DFT results

formula; space group; system; theory; remark; result
anatase (O2Ti); -; H–F defect pair (H_i–F_O), charge +2, C1 but nearly Cs symmetry, atom: the defect's H, with 1 O as neighbours; r²SCAN; the defect's name may not fit its relaxed structure; "H...O separation to the closest acceptor toward which the O-H bond is directed 2.13 Å; D···A distance (O–H···O, nearest acceptor faced by the bond) 2.61 Å; O–H···O bond angle for the closest acceptor that O–H points towards 108 deg"
gaseous GeMeI; -; name: iodo(methyl)germanium; ωB97X-D3(BJ); -; "Ge partial atomic charge (Hirshfeld) 0.28 e; total Hirshfeld charge of the methyl group -0.11 e; I partial atomic charge (Hirshfeld) -0.16 e"
amorphous SiO2 with a methylated surface, used as a model of SiOCH, having 2.8 Si-CH3 and 1.4 OH per square nanometer; -; reaction AlH3(NMe3) → AlH3* + NMe3 (AlH3(NMe3) = trihydrido(trimethylamine)aluminium), supercell area of 1.45 nm²; rev-vdW-DF2//r2SCAN+rVV10; "not checked against measurements; one patch of a glass that a learned potential made; the slab may have a lower form"; "energy change of reaction from isolated reactants to adsorbed products -0.11 eV; reaction energy including product desorption, relative to the separated reactants 0.39 eV; product desorption energy 0.50 eV"
the reaction SiCl3N(C(CH3)(NCH3))(CH3)* → SiCl2N(C(CH3)(NCH3))(CH3)* + Cl* on Co/Si-terminated CoSi(100); -; -; rev-vdW-DF2; "not checked against measurements; a lower, chelated state may have been missed"; ΔEr (each adsorbed species calculated separately) -1.75 eV
bare Rh(111); -; "C atom (in C2H6In; bonded to 3 H and In; one of 2 alike) of the adsorbed product of the step InMe3 → InMe2* + Me*, coverage 1.01 per nm²"; RPBE ΔSCF on r2SCAN+rVV10 geometries; "its lab check passed, but had no case like this; the product may have lower forms"; binding energy of the C 1s photoemission line (zero at the Fermi level, calibrated using one measured line) 282.89 eV
Sc-doped zinc-blende AlN (66.7% of cations replaced); -; unstressed, disorder represented by a single Sc32Al16N48 quasirandom cell; r2SCAN+rVV10; -; lattice constant a 4.697 Å
diamond cubic Si; Fd-3m; interstitial H, net spin 1 μB at charge 0 and 0 μB at charge -1, in a metastable form at charge 0; DD-r2SCAN; "one charge is never the lowest (negative U); such values missed their lab check"; "full width at half maximum of the emission band at 0 K for electron capture at charge 0 0.15 eV; photoluminescence linewidth at 0 K for recombination of a valence-band hole with the defect in charge state -1 0.13 eV"
gaseous TeMeCl; -; name: chloro(methyl)tellurium; ωB97X-D3(BJ); -; "zero-point energy correction 1.034 eV; lowest harmonic wavenumber ν̃_min 136 cm⁻¹; largest harmonic wavenumber 3208 cm⁻¹"
IrSi; No. 62; unsupported nanowire of diameter 0.58 nm with its axis along [010], made, 6 atoms/cell, cell formula Ir3Si3; r²SCAN; "magnetic here, unlike the bulk, perhaps spuriously; its moments gain little, and may vanish with more k-points"; "maximum atomic magnetic moment 0.15 μ_B; minimum atomic magnetic moment m_min (negative when opposite to the largest moment) 0.00 μ_B; summed site magnetic moments Σm_i per 6-atom cell 0.29 μ_B"
the third transition state in the aqueous cleavage of the Si-O bond of SiH-O at a corner of the cage Si4O6, whose other corners bear H (a cluster model of hydrogen silsesquioxane) by water (helped by H3PO4); -; "3 further explicit waters, etchant at 1 mol/L, associative path; at this point: Si-O breaks"; B3LYP-D4/C-PCM; -; "d(Si–O) for the bond to the leaving group 1.776 Å; magnitude of the imaginary wavenumber 37 cm⁻¹"
monoclinic ZrO2; P21/c; interstitial N, charge 0, spin 1/2, about C1 symmetry, nucleus: O with 1 N at 1.38 Å and 3 Zr at 2.18 to 2.35 Å, 1.38 Å from the atom with the most spin; HSE; this charge is never the stable one; "isotropic ¹⁷O HFCC -21.5 MHz; ¹⁷O anisotropic HFCC A_aniso (A∥ = A_iso + 2A_aniso) -37.7 MHz; nuclear quadrupole coupling constant of ¹⁷O -9.44 MHz; quadrupole asymmetry parameter 0.29; atomic spin population (Voronoi partitioning) 0.201 electrons; s-projected spin magnetization within the atom's PAW sphere 0.004 electrons"
GaN; -; N–H defect pair (N_i–H_i), lowest-energy configuration for each charge state; HSE; "the pair may not be bound; not checked against measurements"; "ΔV_rel (q = +2, EF = EV) 16.1 Å³; V_rel (q = +2, EF = CBM) 28.3 Å³; sensitivity of the defect formation energy to biaxial tensile strain in the (001) plane, charge state +2, electron chemical potential at the VBM -391 meV/%; strain derivative of the defect formation energy for uniaxial stress along [100] (tensile strain positive), charge state +2, EF at the VBM, minimum over defect orientations -191 meV/%; max. dE_f/dε over orientations (uniaxial stress ∥ [100], tensile ε > 0, q = +2, EF = E_VBM) -75 meV/%"
Mo replacing one Si atom at a depth of 3.1 Å in Ni-terminated δ-Ni2Si(100); -; b < a < c setting; RPBE on rescaled rev-vdW-DF2 geometries; "the same calculation in rev-vdW-DF2 missed its lab check on pure metals; reference state: metastable, as a structure with a displaced host atom lies lower"; seg. energy (ref. like site at depth 3.5 Å, negative favors this site) 0.07 eV
polar orthorhombic (space group No. 29) ZrO2 co-substituted with Al (3.12% of cation sites) and Ga (3.12% of cation sites) plus compensating O-site vacancies (1.56% of O sites); -; zero stress, one Zr30AlGaO63 SQS supercell, coherent switching, oxygen moving across the cation planes, Pbcm pathway; GGA-PBEsol; not checked against measurements; "energy barrier to polarisation reversal, ΔEb 123.6 meV per formula unit; E_reversed − E_initial (dopants fixed in place) 8.8 meV per formula unit; ferroelectric polarization Ps along c, half of the total reversal 2P_s 71.1 μC/cm2"
dissociation of adsorbed AlClI2 into AlI2* and Cl* on Al-terminated Al3Ta(110); -; -; r2SCAN+rVV10//rev-vdW-DF2; "the same calculation in rev-vdW-DF2 missed its lab check; no saddle was found on the path; the top lies below the separated reactants or products"; "activation energy along the proposed path, from the adsorbed reactant 0.38 eV; highest energy on the proposed pathway, relative to the vapor-phase reactant -2.30 eV"
Cu adatom (single) on Cu(100), top layer Cu_3Mo in composition; -; -; RPBE; "the same calculation in r2SCAN+rVV10 missed its lab check on metal adatoms; the added element's arrangement is assumed"; atomic adsorption energy with respect to the isolated atom (negative means binding) -2.718 eV
gas-phase reaction AlBrI2 → AlBrI + I; -; -; RPBE//PBE0-D3(BJ); not checked against measurements; molar enthalpy of reaction at 298 K 281.6 kJ/mol
HfZrO4; Cmmm; interstitial B; r2SCAN with HSE06 band edges; "a lower state may be missing; a further charge may be stable"; maximum stable charge state, q_max 3 e
clean Ru(0001) surface; -; reaction Hf(NMe2)4 → Hf(NMe2)3* + NMe2* (Hf(NMe2)4 = tetrakis(dimethylamido)hafnium), 1.01 nm² supercell, gas pressure 10 Pa; transition-state theory on rev-vdW-DF2//r2SCAN+rVV10; "this method missed its lab check on sticking probabilities; crowded by its periodic images; the product can fall back, so it assumes a further step that takes 1 s; with estimated vibrations"; "log10 of the net rate per site in s⁻¹ at 150 °C, ignoring competing reactions 1.1; log10 of the net rate per site in s⁻¹ at 250 °C, ignoring competing reactions 0.8; log10 of the net rate per site in s⁻¹ at 350 °C, ignoring competing reactions 0.7; log10 of the net rate per site in s⁻¹ at 450 °C, ignoring competing reactions 0.6"
gas-phase RhCl(CO)2···Al(C2H5)3 adduct formed prior to ligand exchange to Rh(C2H5)(CO)2 and Al(C2H5)2Cl; -; in the singlet electronic state; ωB97X-D3(BJ); -; "r(Rh–Cl) of the scissile bond 2.31 Å; rhodium-chlorine bond order from Mayer analysis for the bond that the reaction breaks 0.84; r(Al–C) of the scissile bond 2.21 Å; aluminum-carbon bond order from Mayer analysis for the bond that the reaction breaks 0.45; Rh-C internuclear distance for the bond formed in going from reactants to products 2.17 Å; Mayer bond order for the rhodium–carbon bond established in the course of the reaction 0.60"
pair of neutral Be and P atoms in vacuum; -; CM-frame energies, classical scattering off the repulsive wall of the lowest electronic state found; scalar-relativistic Hartree-Fock; not checked against measurements; "diffusion cross section at 100 eV 1.66 Å²; diffusion cross section at 300 eV 0.780 Å²; diffusion cross section at 1000 eV 0.301 Å²; diffusion cross section at 3000 eV 0.0973 Å²"
freestanding (011)-oriented monoclinic HfO2 (P21/c) thin film with a thickness of 8 cation layers; -; ε∥ = +3% (biaxial), no surface passivation; r2SCAN+rVV10; not checked against measurements; "separation of cation layers 1 and 2 (layer 1 outermost, mean of the two faces) 1.140 Å; separation of cation layers 2 and 3 (layer 1 outermost, mean of the two faces) 2.291 Å; separation of cation layers 3 and 4 (layer 1 outermost, mean of the two faces) 1.390 Å; separation of cation layers 4 and 5 (layer 1 outermost, mean of the two faces) 2.174 Å"
the reaction BF* + H* → HF* + B* on Ir(111); -; -; RPBE//rev-vdW-DF2; not checked against measurements; ΔEr (each adsorbed species calculated separately) 2.09 eV
gaseous SiMe(NCO)⁻; -; doublet, anion of: (isocyanato)(methyl)silicon; ωB97X-D3(BJ); -; "zero-point energy correction 1.328 eV; lowest harmonic wavenumber ν̃_min 67 cm⁻¹; largest harmonic wavenumber 3087 cm⁻¹"